Simulation summary

[HSE06] orthorhombic AlGaNbTi in Pmmm: elastic Debye temperature = 454.9 K
[HSE06] tetragonal SnLa4S3 in I4/mmm: elastic Debye temperature = 290.6 K
[PBEsol] monoclinic ordered InAs0.2Sb0.8 in Cm: elastic Debye temperature = 201.4 K
[HSE06] tetragonal LiPd2Pt in P4/mmm: elastic Debye temperature = 277.7 K
[LDA] Pb6STe5 in P-3m1: elastic Debye temperature = 201.7 K
[r2SCAN] trigonal SrBa2O3 in P-3m1: elastic Debye temperature = 334.7 K
[PBEsol] cubic AlCoIrZr in F-43m: elastic Debye temperature = 371.4 K
[MACE-MPA-0+D3(BJ) (machine-learned potential)] monoclinic Nb2SrO6 in C2/m: elastic Debye temperature = 407.1 K
[LDA] hexagonal TaLiO2 in P6_3/mmc: elastic Debye temperature = 551.3 K
[PBE0-1/3] triclinic GeB2ZrS3O3 in P1: elastic Debye temperature = 329.8 K
[PBEsol] hexagonal Tl in P6_3/mmc: elastic Debye temperature = 80.60 K; vs expt.: Debye temperature = 96 K (moderate-temperature value)
[vdW-DF3-opt2] tetragonal InCuNi2 in P4/mmm: elastic Debye temperature = 376.3 K
[PBEsol] monoclinic VW2TaP4 in C2: elastic Debye temperature = 502.2 K
[PET-MAD-S 1.6 (machine-learned potential)] ZrWSn2Se6S2 in C2/m: elastic Debye temperature = 217.6 K
[PBEsol] cubic InCuNiHf in F-43m: elastic Debye temperature = 306.2 K
[HSE06] hexagonal IrNbGe in P-6m2: elastic Debye temperature = 389.5 K
[BEEF-vdW] Rb2NaKH4 in Cmmm: elastic Debye temperature = 218.0 K
[PET-OMat-S (machine-learned potential)] orthorhombic AlGaB2N4 in Amm2: elastic Debye temperature = 1019 K
[PBEsol] monoclinic PtSr2TeO6 in C2/m: elastic Debye temperature = 351.5 K
[PBEsol] tetragonal Ag2Mn in P4/nmm (remark: not the ground state): elastic Debye temperature = 296.6 K
[HSE06] ScCuSe2 in P-421m: elastic Debye temperature = 315.3 K
[PBEsol] tetragonal CuAgAuPd in P4mm: elastic Debye temperature = 245.7 K
[HSE06] rhombohedral AlCu2Sr in R-3m: elastic Debye temperature = 289.2 K
[PBEsol] tetragonal RuNb2 in I4/mmm: elastic Debye temperature = 339.7 K
[PBEsol] monoclinic Al6WMoTi4 in C2/m: elastic Debye temperature = 473.4 K
[PET-OMat-S (machine-learned potential)] orthorhombic RhNi5Sc2B4 in Cmmm: elastic Debye temperature = 609.1 K
[PBEsol] orthorhombic Ru4Nb3TaLa2 in C222: elastic Debye temperature = 245.2 K
[MACE-MPA-0 (machine-learned potential)] tetragonal Pt3Pd5Si4 in I-42m: elastic Debye temperature = 280.9 K
[HSE06] Pt2PdGa in P4/mmm: elastic Debye temperature = 261.5 K
[HSE06] Ta3HfC4 in Pmmm: elastic Debye temperature = 600.5 K
[PBEsol] monoclinic Al3Zr6CN2 in C2/m: elastic Debye temperature = 498.4 K
[HSE06] monoclinic ordered InP0.25As0.75 in C2/m: elastic Debye temperature = 260.0 K